Calculations on the etch step *Ga + *PH2 + HBr(g) → *Ga-Br + PH3(g) (HBr turning PH2 into PH3; once the site has reacted with 2 HBr) on pristine GaP(110) surface (1.25 nm² cell) with RPBE//r2SCAN+rVV10 (remark: not checked against measurements; a higher saddle may lie on the way; the saddle covers only a later part of the step; the saddle covers only part of the step) yield a reverse activation energy from the adsorbed products of 0.68 eV. With r2SCAN+rVV10, we obtain for a Si dangling bond (backed by three Si, a centre of the Pb family) near the interface of (001) silicon with a SiO2 overlayer (0.9 Å into the Si from interface 1, total charge 0, reaction: Si-F + H2O → Si-OH + HF) (remark: one path at one site in one model; the products have a lower arrangement; not checked against measurements) a reverse barrier of 0.81 eV. Calculations on a near-interface Ga dangling bond with three N back-bonds at Al2O3/Al0.25Ga0.75N(0001) (0.9 Å into the Al0.25Ga0.75N from interface 1, the Ga face, (0001), of Al0.25Ga0.75N against Al2O3, total charge 0, reaction: among the atoms of Ga-F + H2O, a step that breaks Ga-F, O-Al, Al-F and O-H and forms O-H, Al-O and Al-F) with HISS (remark: one path at one site in one model; a more direct path may be much lower; not checked against measurements) yield a reverse barrier of 1.11 eV. Calculations on the reaction O-H* + SiH3(NiPr2) → O-SiH3* + HNiPr2 (first ligand exchange) on hydroxylated monoclinic HfO2(-111) with 2.3 singly coordinated (terminal) OH, 2.3 bridging OH and 2.3 H2O per nm² (1.31 nm² cell) with r2SCAN+rVV10 (remark: this method missed its lab check on barriers; a higher saddle may lie on the way; the by-product is still bonded) yield a reverse activation energy from the adsorbed products of 0.78 eV. With HSE06-D3(BJ)//r2SCAN+rVV10, we obtain for the etch step (*Si)GeCl3 → *SiCl + GeCl2(g) (GeCl2 leaving; once the site has reacted with 2 Cl2) on Si0.5Ge0.5(100)-(2×1):Cl (one Cl per dimer atom) (at the Ge that starts bonded to Cl at 2.18, Cl at 2.18, Cl at 2.20, Cl at 2.77 and Si at 2.53 Å, whose 2.18 Å bond breaks, whose 2.53 Å bond breaks, 1.22 nm² cell) (remark: r2SCAN+rVV10 missed its lab check on barriers; a lower path may exist; includes the strain of a crowded layer; may include the relief of strain in an etched pit; one random arrangement of the alloy; other bonds change too) a reverse activation energy relative to the adsorbed products of 0.98 eV. Calculations on the ligand transfer F* + B(CH3)3 → CH3* + BF(CH3)2, which hands CH3 to the added Al atom (originally bonded to 5 F) on α-AlF3(01-12) with an added AlF3 monomer (1.92 nm² cell) with ωB97M-V//r2SCAN+rVV10 (remark: r2SCAN+rVV10 missed its lab check on barriers; a higher saddle may lie on the way; the saddle covers only a later part of the step; the saddle covers only part of the step) yield a reverse activation energy from the adsorbed products of 0.77 eV. Calculations on the reaction SiCl3* → SiCl2* + Cl* (further dissociation; following Si2Cl6 → SiCl3* + SiCl3*; the grafted Si is bonded to one N of the surface; SiCl3 = trichlorosilyl) on clean β-Si3N4(0001) (1.50 nm² cell) with RPBE//r2SCAN+rVV10 (remark: not checked against measurements; other bonds change too; the starting surface has a lower form) yield a reverse barrier of 3.05 eV. Calculations on the etch step *OH + *OH → *O + H2O(g) (H2O forming from OH and a neighbouring OH; once the site has reacted with 2 HF) on bare IrO2(110) (1.20 nm² cell) with rev-vdW-DF2//r2SCAN+rVV10 (remark: not checked against measurements; its electronic state is in doubt; other bonds change too; the initial surface may have a lower form) yield a reverse activation energy from the adsorbed products of 1.30 eV. With RPBE//r2SCAN+rVV10, we obtain for the etch step (*O)3Si(OH) + HF(g) + H2O(g) → (*O)2SiF(OH) + *OH + H2O(g) (HF breaking the Si-O back bond, with H2O as the proton's relay) on amorphous SiO2 with 2.1 OSiMe3 and 2.1 OH per nm² (at the Si that starts bonded to O at 1.60, O at 1.61, O at 1.62 and O at 1.65 Å, whose 1.61 Å bond breaks, 1.45 nm² cell) (remark: r2SCAN+rVV10 missed its lab check on barriers; a higher saddle may lie on the way; a lower path may exist; one patch of a glass that a learned potential made; one site of one small amorphous model; the product is barely a minimum) a reverse activation energy relative to the adsorbed products of 0.06 eV. Calculations on an N dangling bond (backed by two Si) near the interface of Si2N2O on Si(001) (4.7 Å into the amorphous Si2N2O from interface 2, total charge 0, reaction: N• + H2 → N-H + H) with HSE06 (remark: one path at one site in one model; the released atom ends up bonded, not free; not checked against measurements) yield a reverse barrier of 1.17 eV. Calculations on a regular Al–O bond near the Al2O3/Si(001) interface (1.8 Å into the amorphous Al2O3 from interface 1, the upper (001) face of Si against Al2O3, total charge 0, reaction: Al-O + H2O → Al-OH + H-O) with r2SCAN (remark: one path at one site in one model; an end point may not be fully relaxed; more than one step, with one saddle converged; not checked against measurements) yield a reverse barrier of 0.88 eV. Calculations on the etch step *Mg + *OH + HCl(g) + H2O(g) → *Mg-Cl + H2O(g) + H2O(g) (HCl turning OH into H2O, with H2O as the proton's relay) on MgO(111) with a hydroxylated surface of 13.1 bridging OH/nm² (0.91 nm² cell) with RPBE//r2SCAN+rVV10 (remark: not checked against measurements; a higher saddle may lie on the way; a lower path may exist; the saddle covers only a later part of the step; the saddle covers only part of the step; the saddle may be that of another motion) yield an Ea,rev (from an intermediate) of -0.08 eV. Calculations on an As dangling bond with three Ga back bonds close to the interface of HfO2 on (110) GaAs (1.2 Å into the GaAs from interface 2, the lower (110) face of GaAs against HfO2, total charge 0, reaction: As• + NH3 → As-NH2 + H) with RPBE (remark: one path at one site in one model; the released atom ends up bonded, not free; the climb out of an intermediate well exceeds this barrier; more than one step, with one saddle converged; not checked against measurements) yield a reverse barrier of 0.34 eV. Calculations on a near-interface V_N in a pseudomorphic Al0.25Ga0.75N/GaN(0001) heterostructure (6.2 Å into the GaN from interface 2, the N face, (000-1), of GaN against Al0.25Ga0.75N, total charge +2, reaction: H in the N vacancy → the vacancy + H on a nearby anion) with HISS (remark: one path at one site in one model; the products have a lower arrangement; not checked against measurements) yield a reverse barrier of 0.99 eV and an energy of reaction (final minus initial state) of 1.68 eV. With HSE06-D3(BJ)//r2SCAN+rVV10, we obtain for the etch step *GaF2 + HF(g) → *GaF2-F + H (on 1 N) (HF splitting its H-F bond) on GaN(0001) with 3 F per 4 outermost Ga atoms (1.05 nm² cell) (remark: not checked against measurements; other bonds change too; the polar slab has an unscreened field; the product isn't quite the equation's) a reverse barrier of 0.65 eV. Calculations on a near-interface Ge dangling bond backed by three Ge, HfO2 on Ge(001) (0.7 Å into the Ge from interface 2, the lower (001) face of Ge against HfO2, total charge 0, reaction: Ge-H + H′2 → Ge-H′ + HH′) with r2SCAN (remark: one path at one site in one model; an end point may not be fully relaxed; more than one step, with one saddle converged; not checked against measurements) yield a reverse barrier of 1.20 eV.